{"formula": "unsupported (111) nanosheet comprising 5 cationic layers of orthorhombic Pca21-HfO2", "case": "bulk P ∥ c, 1×2 cell, 1 × [F⁻(ads) on the +P face, substitutional F_O on the −P face] per 90 Å² cell", "xc": "r2SCAN+rVV10", "remark": "not checked against measurements; the k-mesh can miss a band edge", "electron affinity (from the bulk band edge, polarization's positive face) [eV]": 2.24, "electron affinity (from the bulk band edge, polarization's negative face) [eV]": 2.95}
{"formula": "wurtzite AlN with 25% B on the cation sublattice, the B atoms filling neighboring basal planes in turn", "case": "Al36B12N48 cell at zero stress, uniform ferroelectric switching through the h-BN-like structure", "xc": "r2SCAN+rVV10", "remark": "not checked against measurements", "switching barrier [meV per formula unit]": 558.5, "energy of the reversed state relative to the start, with the dopants left in place [meV per formula unit]": -0.1}
{"formula": "clean GaN(0001)-(2×2) with Ga adatoms", "case": "neutral As atom on N's site, 1.05 nm² surface cell", "xc": "rev-vdW-DF2//r2SCAN+rVV10", "remark": "r2SCAN+rVV10 missed its lab check; includes a rearrangement of the surface", "segregation energy from the sixth atomic layer to the fourth atomic layer (negative if favourable) [eV]": -0.50}
{"formula": "single Cu interstitial in low-density amorphous SiO2", "case": "in the +2 charge state, mean over the most stable site of each cell", "xc": "DFT-r2SCAN", "remark": "the glass is a bond-switching model", "Bader charge of Cu [e]": 1.28, "net spin moment [μB]": 1}
{"formula": "θ-Al2O3", "sg": "C2/m", "case": "F on O's site next to a vacancy of Al, in its lowest form at each charge", "xc": "DFT-HSE06", "remark": "the supercell may bias an open shell's anisotropy; not checked against measurements", "lowest principal value of the elastic dipole (positive if it expands the crystal) (charge -1, Fermi level at the valence band top) [eV]": -14.2, "middle principal value of the elastic dipole (positive if it expands the crystal) (charge -1, Fermi level at the valence band top) [eV]": -3.6, "highest principal value of the elastic dipole (positive if it expands the crystal) (charge -1, Fermi level at the valence band top) [eV]": 6.5}
{"formula": "melt-quenched amorphous InGaZnO4 (quench rate 270 K/ps)", "case": "Zn atom (neighbours O at 1.93, 2.10 and 2.13 Å; H at 1.62 Å; nearest metal Zn at 2.87 Å; 1.62 Å from the defect) at an O vacancy holding two H (charge +2; as one H on metal and a hydroxyl; the missing O was bonded to 3 Zn; nearest metals Zn at 1.8 Å, Zn at 2.2 Å, Zn at 2.5 Å, Zn at 3.2 Å and In at 3.7 Å)", "xc": "HSE06 ΔSCF on r2SCAN geometries", "remark": "not checked against measurements; a learned potential made the glass; without the cell's charged background, about 0.2 eV higher per unit of positive charge", "core-level Zn 2p binding-energy shift (relative to its element's mean in the defect-free film) [eV]": 0.85}
{"formula": "cubic GaPdLi2", "sg": "No. 216", "xc": "RPBE + Boltzmann transport with electron-phonon scattering", "remark": "the same calculation in r2SCAN missed its lab check", "phonon-limited resistivity at 295 K [μΩ cm]": 9.72, "electron mean free path at 295 K, as ρλ over the phonon-limited resistivity [nm]": 8.92}
{"formula": "Mo thermal ALD on Mo(110) with Mo(C6H6)(CO)3 as the precursor and CH3CH(CH3)OH as the co-reactant", "case": "doses: 10 Pa for 2 s then 100 Pa for 10 s, with 5 s purges", "xc": "a mean-field microkinetic model on optB88-vdW//rev-vdW-DF2 (worse than guessing on published processes)", "remark": "this model missed its lab check; the model has no sink for the precursor's carbon, so any that stays limits growth; unlimited, CVD-like growth from an endless supply of gas, with solid C favoured; the precursor alone deposits more if its residues can form a compound", "net Mo growth per cycle (400 °C) [atoms/nm²]": 1.1}
{"formula": "gaseous Si(CH3)3(OC(CF3)(CHC(CF3)(O)))", "xc": "PBE0-D3(BJ)", "dipole moment [D]": 2.51, "HOMO energy [eV]": -8.15, "calculated HOMO-LUMO gap [eV]": 5.50, "zero-point energy [kJ/mol]": 468.5, "standard entropy at 298 K [J/(mol K)]": 601}
{"formula": "MgO", "sg": "Fm-3m", "case": "C on O's site, charge -2, no free-carrier scattering", "xc": "PBEsol (partly with r2SCAN force constants) + T-matrix and Boltzmann transport", "remark": "the same calculation in r2SCAN missed its lab check on dopants that give free carriers; the defect's scattering is probably a little low", "lattice thermal conductivity at 300 K (1e17 defects/cm³) [W/(m K)]": 54.2, "lattice thermal conductivity at 300 K (1e18 defects/cm³) [W/(m K)]": 54.1, "lattice thermal conductivity at 300 K (1e19 defects/cm³) [W/(m K)]": 53.0, "lattice thermal conductivity at 300 K (1e20 defects/cm³) [W/(m K)]": 45.4, "lattice thermal conductivity at 300 K (1e21 defects/cm³) [W/(m K)]": 28.5}
{"formula": "the reaction CH3C* → CH2C* + H* on Si/Ti-terminated Ti5Si3(0001)", "xc": "RPBE//rev-vdW-DF2", "remark": "not checked against measurements; the program warned about an electronic state; its magnetic state may differ from rev-vdW-DF2's", "reaction energy (each species adsorbed separately) [eV]": -0.50}
{"formula": "(101)-oriented α-cristobalite SiO2 with a single-silanol surface concentration of 4.9 × 10¹⁴ cm⁻²", "case": "N atom (in C6H18HfMgN3O; bonded to 2 C and Hf; one of 2 alike) of the adsorbed product of the step Mg-O-H* + Hf(NMe2)4 → Mg-O-Hf(NMe2)3* + HNMe2 (earlier: MgCp2 binds at O-H and loses Cp as CpH, then H2O replaces the grafted group's Cp with OH, releasing CpH), 0.61 nm⁻² coverage", "xc": "PBEsol ΔSCF on r2SCAN+rVV10 geometries", "remark": "not checked against measurements; the product may have lower forms", "core-level N 1s binding-energy shift (relative to N bonded to 2 C and Hf in gaseous Hf(NMe2)4) [eV]": 0.53}
{"formula": "substitutional F_O in the a-SiO2-based stack between TiN(001) electrodes, O excess 1.7 nm⁻²", "case": "mixed Si/Ti site (2 Si, 1 Ti), 2.0 Å from the electrode's outermost plane at interface 1, 8.6×10¹³ cm⁻²", "xc": "DFT-HSE06", "remark": "one site in one model; only its sign was checked against measurements", "shift of the electron barrier (positive if the effective work function rises) [eV]": 0.15}
{"formula": "HfI4/CoSi2(111) adsorption system, bare substrate with Si-Co-Si trilayer termination", "case": "adsorbed without dissociation, 0.91/nm²", "xc": "r2SCAN+rVV10", "remark": "at best metastable, as a reacted form is lower in r2SCAN+rVV10", "net Bader charge on the adsorbate [e]": 0.21, "work function change on adsorption [eV]": -0.35}
{"formula": "Cu + Br system (two neutral atoms in free space)", "case": "μ < 0 if Br is δ−, lowest-energy electronic solution found", "xc": "scalar-relativistic r2SCAN", "dipole moment (0.25 Å apart) [D]": 4.96, "dipole moment (0.3 Å apart) [D]": 0.73, "dipole moment (0.35 Å apart) [D]": 0.75, "dipole moment (0.4 Å apart) [D]": 1.01, "dipole moment (0.45 Å apart) [D]": 3.84, "dipole moment (0.5 Å apart) [D]": 2.22}
{"formula": "HfO2:Al (6.25 cat%) in the monoclinic P21/c phase with compensating V_O on 1.56% of sites", "case": "coherent with the (111) plane of the polar phase at -1% biaxial strain, in its own most stable orientation, one SQS supercell (Hf30Al2O63)", "xc": "r2SCAN+rVV10", "remark": "the monoclinic phase is strongly distorted", "mean Bader charge of Al [e]": 2.59, "mean Bader charge of Hf [e]": 2.73, "mean Bader charge of O [e]": -1.38}